Computed values

Within r2SCAN, the 193Ir Mössbauer spectrum of Ba2PdIrO6 (I4/m) is found to have an isomer shift against Ir metal (Ir) of 0.55 mm/s.

Ru2NbSn (I4/mmm) was studied in r2SCAN, where its quadrupole coupling size (Nb) equals 4.17 MHz, its highest NQR line (Nb) equals 0.695 MHz, its field gradient Vzz (Sn) equals -0.91 ×10²¹ V/m² and its field gradient's asymmetry (Sn) equals 0.00.

Within r2SCAN, Ti3WC4 (I4/mmm) is found to have a resistivity times mean free path along worst axis of 17.5 ×10⁻¹⁶ Ω m².

Within r2SCAN+rVV10, tetragonal La$_{2}$SbTe (P4/mmm) is found to have an electrons per atom (filled shells, La 5d) of 2.1, an electrons per atom (filled shells, La 4f) of 0.2, a band centre from the Fermi level (filled shells, La 4f) of -1.99 eV, an electrons per atom (filled shells, Sb 5s) of 1.5, a band centre from the Fermi level (filled shells, Sb 5s) of -9.23 eV and an electrons per atom (filled shells, Sb 5p) of 3.7.

Within r2SCAN, hexagonal LaIr$_{3}$AuB (P6/mmm) is found to have an interband ε2 (3 eV) of 16 and an interband ε2 (5 eV) of 8.0.

Sc4MgFe (F-43m) was studied in r2SCAN, where its mean Bader charge (Sc) equals 1.01 e, its mean Bader charge (Mg) equals -0.55 e and its mean Bader charge (Fe) equals -3.06 e.

Within r2SCAN, orthorhombic Pd$_{5}$Au$_{6}$In (Cmmm) is found to have a resistivity times mean free path along worst axis of 13.1 ×10⁻¹⁶ Ω m².

monoclinic NaPaI$_{4}$ (C2/m) was studied in r2SCAN+rVV10, where its magnetisation equals 0.098 T.

V5Ge3 (I4/mcm) was studied in r2SCAN, where its plasma frequency equals 1.12 eV, its rms Fermi velocity equals 1.71 ×10⁵ m/s, its resistivity times mean free path equals 73.4 ×10⁻¹⁶ Ω m², its lowest plasma frequency equals 0.93 eV, its highest plasma frequency equals 1.20 eV and its resistivity times mean free path along best axis equals 64.4 ×10⁻¹⁶ Ω m².

Within r2SCAN, tetragonal Sr$_{2}$In$_{5}$Sn (I4mm) is found to have a shear modulus of 20.6 GPa, a Young's modulus of 50.9 GPa, a Poisson ratio of 0.24, a density of 6.02 g/cm³, a hydrostatic bulk modulus of 30.1 GPa and a universal anisotropy index of 0.88.

Within r2SCAN, PrAgAl2 (R-3m) is found to have a colour CIELAB (L*) of 79, a colour CIELAB (a*) of -1, a colour CIELAB (b*) of -1 and a colour CIELAB (C*) of 2.

Within r2SCAN, orthorhombic Y$_{2}$IrPdGa$_{4}$ (Amm2) is found to have a mean Bader basin volume (Y) of 15.2 Å³, a mean Bader basin volume (Ir) of 24.7 Å³, a mean Bader basin volume (Pd) of 21.5 Å³ and a mean Bader basin volume (Ga) of 17.3 Å³.